Calculated properties

Formula & Space group & Case & Method & Remark & Result \\
\hline
BaB$_{2}$S$_{4}$ & No. 9 & T = 600 K & r²SCAN & - & median speed (heat carriers along the best direction) 2.0 km/s; median lifetime (heat carriers along the best direction) 1.3 ps \\
KHoBeF$_{6}$ & No. 11 & F 1s core level & HSE06 & - & binding energy from the valence band top 679.43 eV \\
SrCl2·2H2O & C2/c & holes & r²SCAN + SOC & - & Seebeck coefficient at 600 K (doping 1e+18 per cm³) 734 μV/K; Seebeck coefficient at 600 K (doping 1e+19 per cm³) 536 μV/K; Seebeck coefficient at 600 K (doping 1e+20 per cm³) 338 μV/K; Seebeck coefficient at 600 K (doping 1e+21 per cm³) 149 μV/K \\
Ba3SrSn2O6 & P-3m1 & - & r²SCAN & has imaginary modes; without LO-TO splitting & highest zone-center phonon 681 cm-1 \\
tetragonal BiOI & - & - & r²SCAN+rVV10 & - & isochoric specific heat at 298 K 0.195 J/(g K) \\
Ca2Co3O8 & P-1 & at 300 K & r²SCAN+U & - & lattice thermal conductivity within one 100 nm grain (a) 12 W/(m K); lattice thermal conductivity within one 100 nm grain (b) 12 W/(m K); lattice thermal conductivity within one 100 nm grain (c) 8.2 W/(m K) \\
CuGa(SO4)2 & C2/m & electrons & HSE06 + SOC & - & highest power factor over relaxation time (with a coefficient of at least 100 microvolt per K, 900 K) 17 ×10¹⁰ W/(m K² s) \\
Ni$_{2}$HfSb & No. 194 & - & r²SCAN & - & highest mode slope 3.0 cm-1/GPa; highest mode Gruneisen parameter 2.05; least Gruneisen parameter of modes from 50 cm-1 1.4; bulk modulus 162 GPa \\
Eu$_{2}$MgSi$_{2}$O$_{7}$ & No. 113 & - & r²SCAN & without LO-TO splitting & highest zone-center phonon 1006 cm-1 \\
Cs$_{4}$Pa$_{3}$O$_{10}$ & No. 139 & T = 300 K & r²SCAN & - & cubic forces at classical thermal displacements percent of harmonic 20; four phonon percent of heat carrying phonons scattering 6; tunnelling percent of conductivity 8 \\
AgPdF$_{3}$ & No. 11 & - & r²SCAN & - & formation energy -1.32 eV/atom \\
ordered Ga$_{0.875}$Al$_{0.125}$Sb & No. 216 & Al 2p3/2 core level & HSE06 & - & binding energy from the valence band top 73.09 eV \\
Zn2HfO4 & C2/m & holes & r²SCAN + SOC & - & Seebeck coefficient at 300 K (doping 1e+18 per cm³) 564 μV/K; Seebeck coefficient at 300 K (doping 1e+19 per cm³) 370 μV/K; Seebeck coefficient at 300 K (doping 1e+20 per cm³) 204 μV/K; Seebeck coefficient at 300 K (doping 1e+21 per cm³) 112 μV/K \\
YBiTe$_{3}$ & No. 160 & T = 600 K & r²SCAN+rVV10 & - & frequency below which heat is carried (50%) 29 cm-1; frequency below which heat is carried (90%) 68 cm-1 \\
ordered In$_{0.875}$Al$_{0.125}$P & No. 216 & - & HSE06 + SOC & - & undoped conductivity over relaxation time (900 K) 0.00013 ×10¹⁸ per Ω m s \\
Ba4TiSb4 & P42/nmc & - & r²SCAN+rVV10 & - & rms displacement along one axis at 298 K (Ba) 0.123 Å; rms displacement along one axis at 298 K (Ti) 0.099 Å; rms displacement along one axis at 298 K (Sb) 0.119 Å \\
AgTeO$_{3}$ & No. 11 & holes & HSE06 + SOC & - & highest power factor over relaxation time (300 K) 8.6 ×10¹⁰ W/(m K² s); highest power factor over relaxation time (600 K) 15 ×10¹⁰ W/(m K² s); highest power factor over relaxation time (900 K) 17 ×10¹⁰ W/(m K² s) \\
Ag$_{3}$CrF$_{6}$ & No. 167 & - & HSE06 & - & electronic permittivity 2.68; refractive index 1.64; birefringence 0.051; reflectance below the gap 0.058; electronic polarisability 12.4 Å³ per formula unit \\
Ca$_{2}$TaWO$_{6}$ & No. 14 & T = 600 K & r²SCAN+U & - & median free path (heat carriers) 15 nm; median speed (heat carriers) 3.1 km/s; median lifetime (heat carriers) 4.4 ps \\
Ti$_{3}$TeO$_{8}$ & No. 1 & - & r²SCAN & signs depend on the cell's orientation & Pockels coefficient (r13) 0.58 pm/V; Pockels coefficient (r52) 0.41 pm/V; Pockels coefficient (r63) -0.31 pm/V; Pockels coefficient (r62) -0.28 pm/V; Pockels coefficient (r33) -0.08 pm/V; Pockels coefficient (r61) -0.03 pm/V \\
GaTaO4 & C2/m & - & r²SCAN & - & rms displacement along one axis at 298 K (Ga) 0.072 Å; rms displacement along one axis at 298 K (Ta) 0.060 Å; rms displacement along one axis at 298 K (O) 0.086 Å \\
brannerite-type MnV$_{2}$O$_{6}$ & No. 12 & T = 600 K & r²SCAN+U & - & median speed (heat carriers along the worst direction) 1.9 km/s; median lifetime (heat carriers along the worst direction) 0.48 ps \\
HoAsSe & No. 62 & T = 300 K & r²SCAN & - & median free path (heat carriers) 18 nm; median speed (heat carriers) 2.0 km/s; median lifetime (heat carriers) 9.7 ps \\
In$_{2}$Te$_{2}$Se & No. 9 & electrons & HSE06 + SOC & - & Seebeck coefficient at 600 K (doping 1e+18 per cm³) -362 μV/K; Seebeck coefficient at 600 K (doping 1e+19 per cm³) -186 μV/K; Seebeck coefficient at 600 K (doping 1e+20 per cm³) -122 μV/K \\